Simulation summary

Q: What does DFT (r2SCAN) give for TiSn$_{2}$O$_{6}$ [P4$_{2}$/mnm] (face: (1 0 3), rich: Sn)?
A: The E$_{surf}$ of the energetically preferred (103) termination in the Sn-rich limit is 0.64 J/m2.